First-principles data

a (0001)-oriented Co$_{3}$Pt$_{7}$Ga$_{2}$ surface (space group P$\bar{3}$m1) (slab: large) was studied in RPBE, where its adsorption energy of O by RPBE equals 1.63 eV. The (112) surface of Mn2FeRh3Sb2 (space group P-4m2) was studied in RPBE, where its adsorption energy of O by RPBE equals -0.15 eV. Within RPBE, a (0001)-oriented Ag$_{2}$GaAl$_{2}$C surface (space group P$\bar{3}$) is found to have an adsorption energy of O by RPBE of 0.13 eV. a (1 1 2)-oriented Co$_{3}$Pt surface (space group Pmma) (slab: large) was studied in RPBE, where its adsorption energy of O by RPBE equals 0.10 eV. Within RPBE, a (0001)-oriented MnFeSi surface (space group P3m1) is found to have an adsorption energy of O by RPBE of -0.18 eV. Within RPBE, a (0001)-oriented NiPd surface (space group R$\bar{3}$m) (slab: large) is found to have an adsorption energy of O by RPBE of 1.95 eV. Within RPBE, a (1 1 0)-oriented Sc$_{8}$ThN$_{9}$ surface (space group I4/mmm) is found to have an adsorption energy of O by RPBE of -0.55 eV. Within RPBE, a (0 0 1)-oriented TaAgAl surface (space group P2/m) (slab: large) is found to have an adsorption energy of O by RPBE of 1.85 eV. a (21$\bar{3}$1)-oriented MgNi$_{21}$In$_{6}$N$_{7}$ surface (space group R$\bar{3}$) was studied in RPBE, where its adsorption energy of O by RPBE equals 0.17 eV, its adsorption energy of CO by RPBE equals -1.50 eV and its adsorption energy of O less that of CO by RPBE equals 1.67 eV. Cu3Al (space group Pmmn) was studied in RPBE (remark: +0.07 eV on another face), where its adsorption energy of O by RPBE equals 0.29 eV. The (001) surface of LiMgFeCr2VO8 (space group C2/m) was studied in RPBE, where its adsorption energy of O by RPBE equals 0.52 eV, its adsorption energy of CO by RPBE equals -1.45 eV and its adsorption energy of O less that of CO by RPBE equals 1.98 eV. Within RPBE, hexagonal Rh6NdSb4(20-21) surface (space group P-6m2, hexagonal) is found to have an adsorption energy of O by RPBE of -0.33 eV, an adsorption energy of CO by RPBE of -2.22 eV and an adsorption energy of O less that of CO by RPBE of 1.89 eV. Within RPBE, the (001) surface of Ta3Au4 (space group I4/mmm) (slab: large) is found to have an adsorption energy of O by RPBE of 2.51 eV. a (0001)-oriented RuPt$_{2}$ surface (space group P6$_{3}$/mmc) (slab: large) was studied in RPBE, where its adsorption energy of O by RPBE equals 1.94 eV, its adsorption energy of OH by RPBE equals 1.08 eV and its adsorption energy of O less that of OH by RPBE equals 0.86 eV. a (0001)-oriented Ag$_{3}$Al$_{2}$C surface (space group P6$_{3}$/mmc) (slab: large) was studied in RPBE, where its adsorption energy of O by RPBE equals 1.91 eV. a (0 0 1)-oriented V$_{3}$Cu$_{4}$ surface (space group I4/mmm) was studied in RPBE, where its adsorption energy of O by RPBE equals 0.93 eV, its adsorption energy of CO by RPBE equals -0.80 eV and its adsorption energy of O less that of CO by RPBE equals 1.73 eV. Within RPBE, the (001) surface of NaCo3O6 (space group Cmcm) (remark: relaxed again to a volume 8% larger than its try's) is found to have an adsorption energy of O by RPBE of 3.22 eV. a (0001)-oriented NaTa$_{3}$N$_{4}$ surface (space group P$\bar{3}$m1) (slab: large) was studied in RPBE, where its adsorption energy of O by RPBE equals -1.57 eV. Within RPBE, a (10$\bar{1}$1)-oriented Ba$_{2}$Pd$_{3}$Ag$_{8}$Cd$_{6}$ surface (space group R$\bar{3}$m) (remark: relaxed again to a volume 8% larger than its try's) is found to have an adsorption energy of O by RPBE of 0.26 eV, an adsorption energy of CO by RPBE of -1.14 eV and an adsorption energy of O less that of CO by RPBE of 1.41 eV. The (211) surface of CePd3S4 (space group Pm-3n) was studied in RPBE, where its adsorption energy of O by RPBE equals 0.78 eV, its adsorption energy of CO by RPBE equals -0.94 eV and its adsorption energy of O less that of CO by RPBE equals 1.72 eV. Within RPBE, the (100) surface of Mn2Ga5 (space group P4/mbm) is found to have an adsorption energy of O by RPBE of -0.14 eV. The (001) surface of CaNi35Zn22Ge6 (space group Cmmm) was studied in RPBE, where its adsorption energy of O by RPBE equals -0.18 eV, its adsorption energy of CO by RPBE equals -1.28 eV and its adsorption energy of O less that of CO by RPBE equals 1.10 eV. Within RPBE, the (11-21) surface of Pd6SnSi2 (space group P-6) is found to have an adsorption energy of O by RPBE of 0.36 eV, an adsorption energy of CO by RPBE of -1.13 eV and an adsorption energy of O less that of CO by RPBE of 1.49 eV. Within RPBE, a (1 1 1)-oriented surface of austenite (iron) is found to have an adsorption energy of O by RPBE of -0.99 eV, an adsorption energy of C by RPBE of 1.61 eV and an adsorption energy of C less that of O by RPBE of 2.60 eV.